First-principles data

When the etch step (*Si)2(*SiH)Si• + SF4(g) → (*Si)2(*SiH)SiF + SF3(g) (the dangling bond taking F from SF4) on Si(100)-(2×1), with one H on each dimer atom (1.18 nm² cell) is calculated with HSE06-D3(BJ)//r2SCAN+rVV10 (remark: not checked against measurements; its electronic state is in doubt), the energy of the adsorbed products relative to the separated reactants is -1.68 eV.
When dissolved Cr in NiSi (space group Pnma) (rich limits set by the pure elements or spontaneous vacancies, ignoring other compounds) is calculated with PBEsol on r2SCAN geometries (remark: not checked against measurements), the equilibrium interstitial diffusion activation energy Q in the Ni-rich limit, measured from its lowest-energy site is 3.59 eV and the equilibrium interstitial diffusion activation energy Q in the Si-rich limit, measured from its lowest-energy site is 4.65 eV.
When niobium impurity atoms dissolved in hexagonal ZrB$_{2}$ (space group P6/mmm) (rich limits set by the pure elements or spontaneous vacancies, ignoring other compounds) is calculated with PBEsol on r2SCAN geometries (remark: not checked against measurements; may not be converged with the cell's size; this route is in doubt), the equilibrium interstitial diffusion activation energy Q in the Zr-rich limit, measured from its lowest-energy site is 13.79 eV and the equilibrium interstitial diffusion activation energy Q in the B-rich limit, measured from its lowest-energy site is 17.04 eV.
We ran DFT-HSE06 on In on Zn's site next to N on O's site in wurtzite ZnO (space group P63mc) (charge +1, spin 1/2, about C1 symmetry, nucleus: O with 4 Zn at 1.96 to 2.05 Å, 3.19 Å from the atom with the most spin) and found that its smallest-magnitude principal value of the ¹⁷O hyperfine tensor is 0.12 MHz, its intermediate-magnitude principal value of the ¹⁷O hyperfine tensor is 0.15 MHz, its largest-magnitude principal value of the ¹⁷O hyperfine tensor is -23.2 MHz and its core spin-polarisation contribution to A$_{iso}$(¹⁷O) is 6.63 MHz.
When Tc on Sn's site in rutile SnO2 (space group P42/mnm) (charge +1, spin 1, about C2h symmetry, nucleus: Tc with 6 O at 1.94 to 1.99 Å, part of the defect and with the most spin) is calculated with DFT-HSE06, the local spin population from Voronoi analysis is 1.615 electrons, the s-projected spin magnetization within the atom's PAW sphere is 0.008 electrons, the PAW-sphere p spin population of the atom is 0.006 electrons, the N$_{d}$↑ − N$_{d}$↓ in the atom's PAW sphere is 1.561 electrons and the N$_{f}$↑ − N$_{f}$↓ in the atom's PAW sphere is 0.002 electrons.
We ran r2SCAN with a full core hole on the mean spectrum of 8 random O atoms in amorphous oxide with a metal composition of In:Ga:Zn = 1:1:4 (defect-free, quenched sample 6, 1 eV broadening, energy scale calibrated to ZnO's measured peak) (remark: not checked against measurements; a learned potential made the glass) and found that its cross-section at the top of the only O K-edge NEXAFS peak is 1.01 Mb.
When the O atom (of those within 4 Å) whose 1s level changes most at interstitial H (charge -1) in In-Ga-O in the amorphous phase (In:Ga at. ratio 1:1) is calculated with LAK ΔSCF on r2SCAN geometries (remark: not checked against measurements; a learned potential made the glass; some sites include a lasting rearrangement of the glass; most sites probably have a lower form), the 1σ width of the O 1s core-level shift (CLS) distribution for 32 sites is 0.39 eV.
When Ga-Zn-O in the amorphous phase (Ga:Zn at. ratio 1:5) (defect-free, quenched sample 3) is calculated with r2SCAN ΔSCF (remark: such values missed their lab check; a learned potential made the glass), the shift of the average ΔBE (O 1s − Ga 2p) from its value in crystalline β-Ga$_{2}$O$_{3}$ is -0.20 eV and the change in the average core-level separation E$_{b}$(O 1s) − E$_{b}$(Zn 2p) compared with the ZnO crystal is -0.30 eV.